According to r2SCAN+D3(BJ), face-centered cubic argon (ε_biax = +0.8% in the (111) plane) has an energy difference ΔE with respect to the unstrained lattice of 0.105 meV/atom and an average in-plane stress (σxx + σyy)/2 (tensile > 0) of 0.055 GPa.

According to r2SCAN, Cu2HfSSe2 [No. 12] (+1.2% uniaxial strain parallel to [010]) has an energy difference ΔE with respect to the unstrained lattice of 0.829 meV/atom and a tension-positive uniaxial stress of 1.146 GPa.

According to r2SCAN, Al3N2As [No. 36] (+2.25% equibiaxial strain in (001), other strain components zero) has an energy difference ΔE with respect to the unstrained lattice of 14.97 meV/atom and an average in-plane stress (σxx + σyy)/2 (tensile > 0) of 7.681 GPa.

According to rigid-ion Morse (force field), Ruddlesden-Popper Ba2ZrO4 (+2% uniaxial strain parallel to [001]) has an energy difference ΔE with respect to the unstrained lattice of 3.578 meV/atom and a tension-positive uniaxial stress of 3.256 GPa.

According to PET-OMat-S (machine-learned potential), ordered K3Zn0.5Cd0.5H5 [No. 121] (ε_biax = +1% in the (001) plane) has an energy difference ΔE with respect to the unstrained lattice of 0.303 meV/atom and an average in-plane stress (σxx + σyy)/2 (tensile > 0) of 0.252 GPa.

At the GFN1-xTB (tight binding) level, ordered Si0.5Sn0.5 [No. 91] ([100]–[001] shear strain: +1.8%) shows an energy difference ΔE with respect to the unstrained lattice of -7.422 meV/atom and a shearing stress of -0.130 GPa.

According to SevenNet-0 (machine-learned potential), Ta7Mo [No. 123] (+2% equibiaxial strain in (001), other strain components zero) has an energy difference ΔE with respect to the unstrained lattice of 17.95 meV/atom and an average in-plane stress (σxx + σyy)/2 (tensile > 0) of 7.629 GPa.

According to PBEsol, H4Hg2N2BrCl [No. 25] (ε_biax = +2.4% in the (001) plane) has an energy difference ΔE with respect to the unstrained lattice of 2.518 meV/atom and an average in-plane stress (σxx + σyy)/2 (tensile > 0) of 1.172 GPa.